[HSE06] Ca3N2 (R-3c), (10-10) surface, 3.5 Å film: EA = 1.64 eV
[r²SCAN+rVV10] KHS (R3m), (11-20) surface, 9.8 Å film: EA = 1.47 eV
[r2SCAN] orthorhombic GdVO3 (100), 11.2 Å thick (remark: not the ground state): EA = 3.22 eV
[WC] HfMo2O8, two-dimensional structure: EA = 5.36 eV
[LDA] InGaAl3Sb5 (R3m), (11-20) surface, 4.4 Å film: EA = 3.70 eV
[HSE12] α-ZrI2, two-dimensional structure, 2-layer stack: EA = 3.57 eV
[LDA] monoclinic CaYAgS3 (010) (P21/m, #11), 7.8 Å thick: EA = 3.78 eV
[WC] alpha-cristobalite SiO2 (101) (P41212, #92), 8.2 Å thick: EA = 2.83 eV [measured: SiO2 (amorphous): electron affinity = 0.9 eV (300 K, approximate)]
[HSE06] ZrS2, Se substituting for S in a sheet, 3.12% Se: EA = 5.07 eV
[LDA] orthorhombic YAlN2 (010) (Pna21, #33), 14.0 Å thick: EA = 2.12 eV
[r2SCAN] monoclinic In5AsSb4 (010) (Cm, #8), 6.8 Å thick: EA = 4.36 eV
[HSE06] orthorhombic CsVO3 (010) (Pbcm, #57), 18.2 Å thick: EA = 2.54 eV
[rSCAN] CsCNSe (Pnma), (010) surface, 15.9 Å film: EA = 1.15 eV
[r2SCAN] MgSn2As2, (11-20)-oriented film, around 8 Å in thickness, indices relative to the ordered structure's axes, outermost Sn exchanged for Ge: EA = 4.60 eV
[HSE06] orthorhombic CdZnS2 (110) (Pmn21, #31), 6.8 Å thick: EA = 3.64 eV
[PBEsol] orthorhombic RbPS3 (110) (Immm, #71), 21.4 Å thick: EA = 3.42 eV
[PBEsol] rhombohedral Al5P2Sb3 (11-20) (R3m, #160), 6.2 Å thick: EA = 5.07 eV
[HISS] Ba2ThAg2Se5 (C2/m), (010) surface, 4.3 Å film: EA = 2.59 eV
[PBEsol] monazite-type PbSeO4 (001), 7.0 Å thick: EA = 4.27 eV
[optPBE-vdW] alpha-TeVO4 (001) (P21/c, #14), 12.1 Å thick: EA = 4.47 eV
[r²SCAN+D3(BJ)] Hf3PtS8 (P2/m), sheet, 2 layers: EA = 5.14 eV
[r²SCAN+D3(BJ)] Hf3Ti2Se10 (C2/m), sheet, 2 layers: EA = 5.42 eV
[r2SCAN] cubic Rb2NaRhF6 (110) (Fm-3m, #225), 12.0 Å thick: EA = 3.38 eV
[HSEsol] Cd2SPo (I-42d), (110) surface, 8.9 Å film: EA = 4.03 eV